{"compound": "3C-SiC", "space_group": "F-43m", "system": "Ga substituting for Si, 1 in 27", "method": "PBEsol", "a [Å]": 4.379, "average distance from the dopant site to its 4 nearest neighbors [Å]": 2.015, "change in cell volume per atom [%]": 0.825}